| Compound | Space group | Case | Method | Remark | Result |
|---|---|---|---|---|---|
| PbAs2O6 | P-31m | interstitial As | HSE | - | (3+/+) CTL above the VBM 1.54 eV; (3+/+) CTL below the CBM 2.32 eV; (+/0) CTL above the VBM 2.54 eV; (+/0) CTL below the CBM 1.32 eV; (0/-) CTL above the VBM 2.72 eV; (0/-) CTL below the CBM 1.14 eV |
| BaYAgSe3 | Cmcm | Mg on Y's site | r²SCAN+rVV10 with HSE06 band edges | - | (0/-) CTL above the VBM 0.03 eV; (0/-) CTL below the CBM 2.04 eV |
| SrCuSeF | No. 129 | Cr dopant on a Cu site (CrCu) | r²SCAN with HSE06 band edges | - | zero-phonon transition energy for electron capture by the q = +1 defect 1.67 eV; Franck–Condon shift for electron capture at charge +1 0.30 eV; mean phonon energy of the q → q − 1 electron-capture transition with q = +1 23 meV; lower-bound Huang-Rhys factor for capture of an electron by the defect with charge +1 13.2; classical barrier for nonradiative electron capture in the +1 charge state 1.56 eV; vertical emission energy for radiative electron capture by the +1 state 1.37 eV |
| SrCrF6 | C2/m | (100) surface, ending in F over 2 F | r²SCAN+U | - | Δz of surface F (positive away from the slab center) -0.10 angstrom |
| phenacite-type Ge3N4 | - | Ge self-interstitial (Ge_i), atomic chemical potentials pinned by the products of host decomposition | r²SCAN with HSE06 band edges | further charges may be stable | defect formation energy at the valence band maximum (q = +4) 0.03 eV; defect formation energy at the valence band maximum (q = +3) -0.50 eV; defect formation energy at the valence band maximum (q = +2) -0.71 eV; defect formation energy at the valence band maximum (q = +1) 1.56 eV; defect formation energy at the valence band maximum (q = 0) 5.17 eV |
| monoclinic ZrO2 | No. 14 | Al-Si pair (AlZr–SiZr) | HSE | the host may rearrange around Al_Zr–Si_Zr(+1); the host may rearrange around Al_Zr–Si_Zr(+2) | (2+/+) CTL above the VBM 0.40 eV; (2+/+) CTL below the CBM 4.81 eV |
| Nb2AuSn | No. 139 | (0 0 1) slab, outermost layer AuSn, subsurface 2 Nb | r²SCAN | - | vacuum work function 4.8 eV |
| ordered Mg0.75Hg0.25S | No. 31 | Co dopant on a Mg site (CoMg), 2a (0, 0.17, 0), allowed μ_i giving the lowest defect ΔH_f | r²SCAN with HSE06 band edges | - | formation energy with the Fermi level at midgap 0.27 eV |
| TlAlGeS3 | No. 11 | Si dopant on an Al site (SiAl), in the growth environment that most promotes this defect | r²SCAN with HSE06 band edges | - | formation energy with the Fermi level at midgap 1.37 eV |
| Nb3SBr7 | P3m1 | Te on Br's site, site 3d at 0.83 0.17 0.73, in the growth that favours it most | r²SCAN+rVV10 with HSE06 band edges | - | formation energy with the Fermi level at midgap 0.64 eV |
| NaCuO | I4/mmm | neutral Na vacancy, Na-rich | r²SCAN | - | energy of formation 2.9 eV |
| tetragonal PbTiO3 | P4mm | interstitial H | HSE | - | spectral width of the emission at T = 300 K (h⁺ capture, initial q = 0) 0.65 eV |
| SrSn4Te5 | No. 71 | (1 0 3) slab, outermost layer SnTe, subsurface SnTe and SrTe, from the bulk band edges | r²SCAN+rVV10 | - | conduction band minimum below the vacuum level 3.5 eV |
| Ba2LaBiO6 | No. 12 | Bi-on-La antisite defect (BiLa) | r²SCAN with HSE06 band edges | further charges may be stable | (2+/0) CTL above the VBM 1.75 eV; (2+/0) CTL below the CBM 1.75 eV |
| Hg3GeO4 | P1 | - | r²SCAN+rVV10 | - | d_NN(Ge–O) 1.73 angstrom; d_NN(Hg–O) 2.01 angstrom |
| 4H-SiC | - | P-vacancy pair (PC–VSi) | HSE | P_C–v_Si(-1) can rearrange into a lower defect; P_C–v_Si can rearrange into a lower defect | M_tot (q = -1) 0 μ_B |
| bixbyite In2O3 | No. 206 | Fe dopant on an In site (FeIn), Wyck. 8a, frac. coords. 0 0 0 | HSE | further charges may be stable | (2+/+) CTL above the VBM 0.30 eV; (2+/+) CTL below the CBM 2.30 eV; (+/0) CTL above the VBM 0.57 eV; (+/0) CTL below the CBM 2.02 eV |
| CuPt-ordered In2AsP | R3m | As on In's site, site 3a at 0 0 0 | HSE | further charges may be stable | (2+/+) CTL above the VBM 0.59 eV; (2+/+) CTL below the CBM 0.24 eV |
| Li7Ge2 | No. 65 | (1 0 0) slab, outermost layer 2 Li, subsurface Li3Ge | r²SCAN | - | Δz of surface Li (positive away from the slab center) 0.05 angstrom |
| AgCu2AsS4 | No. 121 | Mg dopant on a Cu site (MgCu) | r²SCAN with HSE06 band edges | - | (+/0) CTL above the VBM 1.18 eV; (+/0) CTL below the CBM 0.01 eV |
| LaTa3O9 | No. 62 | (0 1 0) slab, outermost layer half a layer of LaO3, subsurface 2 O | r²SCAN | - | Δz of surface La (positive away from the slab center) -0.10 angstrom |
| LaFeGe3 | I4mm | (100) surface, ending in LaFeGe3 over LaFeGe3 | r²SCAN | - | Δz of surface Ge (positive away from the slab center) 0.04 angstrom; Δz of surface Fe (positive away from the slab center) -0.07 angstrom; Δz of surface La (positive away from the slab center) -0.16 angstrom |
| TlTaS3 | No. 62 | N dopant on a S site (NS), Wyckoff position 4c at (0.48, 0.25, 0.1), growth conditions giving the defect its lowest formation energy | r²SCAN with HSE06 band edges | further charges may be stable | defect formation energy at the valence band maximum (q = +1) 2.51 eV; defect formation energy at the valence band maximum (q = 0) 2.19 eV; defect formation energy at the valence band maximum (q = -1) 2.25 eV |
| BaMg2Bi2 | P-3m1 | interstitial H | DD-RSH-CAM | - | (+/-) CTL above the VBM 0.24 eV; (+/-) CTL below the CBM 0.99 eV |
| In2F3 | No. 12 | (1 1 0) slab, outermost layer F, subsurface In | r²SCAN | - | calculated band gap at the surface 1.28 eV |
| Ti15TaO32 | P-4m2 | (001) surface, ending in 4 O over 4 Ti, 4 O, 4 O, 4 Ti, 4 O, 4 O and 4 Ti | r²SCAN+U | - | vacuum work function 4.0 eV |
| Al5C3N | No. 194 | Al vacancy (VAl), Wyckoff position 4f (1/3, 2/3, 0.05) | r²SCAN with HSE06 band edges | - | (2-/3-) CTL above the VBM 1.36 eV; (2-/3-) CTL below the CBM 0.95 eV |
| HfZrO4 | Pc | Ga on Hf's site next to Ta on Hf's site, an ordered alloy | PBE0 | - | metastable (2-/3-) CTL above the VBM 5.67 eV |
| ordered HgSe0.8S0.2 | No. 160 | (10-11) slab, outermost layer Hg, subsurface Se, Hg, Se, Hg and S and, on the other side, outermost layer Se, subsurface Hg, Se, Hg and S | r²SCAN+rVV10 | - | surface energy averaged over both terminations 0.36 J m-2; half the trace of the mean surface stress tensor (tensile positive) 0.2 N/m |
| K6Si2O7 | P21/c | Ba on K's site, site 4e at 0.29 0.53 0.05, in the growth that favours it most | r²SCAN with HSE06 band edges | - | defect formation energy at the valence band maximum (q = +1) -3.14 eV; defect formation energy at the valence band maximum (q = 0) 1.97 eV |
| ZnMo2O7 | No. 4 | Cl dopant on an O site (ClO), 2a (0.25, 0.79, 0.41), allowed μ_i giving the lowest defect ΔH_f | r²SCAN with HSE06 band edges | - | defect formation energy at the valence band maximum (q = +1) -1.39 eV; defect formation energy at the valence band maximum (q = 0) 1.97 eV; defect formation energy at the valence band maximum (q = -1) 6.47 eV |
| Ba2RuO2Se2 | C2/m | (111) surface, ending in O over Se, from the bulk band edges | HSE | - | ionization potential (IP) 4.6 eV |